Task: estimate the r2SCAN meta-GGA result for La2Rh4Sb3As (P-4m2).
Answer: average volume of lanthanum atoms by Bader partitioning 22.1 Å^3, average volume of rhodium atoms by Bader partitioning 20.4 Å^3, average volume of antimony atoms by Bader partitioning 22.0 Å^3 and average volume of arsenic atoms by Bader partitioning 19.1 Å^3

Task: estimate the r2SCAN+rVV10 result for Cs2ZrAs2 (Ibam).
Answer: average volume of cesium atoms by Bader partitioning 42.3 Å^3, average volume of zirconium atoms by Bader partitioning 17.0 Å^3 and average volume of arsenic atoms by Bader partitioning 47.8 Å^3

Task: estimate the r2SCAN meta-GGA result for SrLa3Al8 (P3m1).
Answer: atomic volume 22.7 Å3/atom

Task: estimate the r2SCAN + SOC result for CsNaGeF6 (Pbcm).
Answer: spin-orbit-induced spin splitting in the valence band 0.00 meV, valence-band spin-splitting coefficient α 0.00 eV Å, CB spin splitting 0.00 meV and k-linear conduction-band spin-splitting coefficient 0.00 eV Å